At the transition-state theory on r²SCAN+rVV10 level, (1-ethyl-1,4-cyclohexadiene)(ethylbenzene)ruthenium adsorbed on a full inhibitor layer of aniline (bound by aniline → C6H6N* + ½ H2; 4.5 per nm²), less one molecule per cell, on bare TiN(100) slab (surface cell area 1.78 nm²) (remark: not checked against measurements; its electronic state is in doubt; with estimated vibrations) shows an activation energy for molecular desorption from the Arrhenius equation at 250 °C of 0.75 eV, a log10 A (s⁻¹), molecular desorption, 250 °C of 19.1, a log10 k_des (k_des in s⁻¹) for desorption of the intact molecule at 150 °C of 10.2, a log10 k_des (k_des in s⁻¹) for desorption of the intact molecule at 250 °C of 11.9 and a log10 k_des (k_des in s⁻¹) for desorption of the intact molecule at 350 °C of 13.0.